Within PET-MAD-S 1.6 (machine-learned potential), rock-salt ZrN (space group Fm-3m) (-3% biaxial strain in the (001) plane) (remark: without LO-TO splitting) is found to have a highest-frequency Γ mode without LO–TO splitting of 553 cm-1.
Within PET-MAD-S 1.6 (machine-learned potential), GaAlSb2 (space group Cm) (remark: without LO-TO splitting) is found to have a highest-frequency Γ mode without LO–TO splitting of 327 cm-1.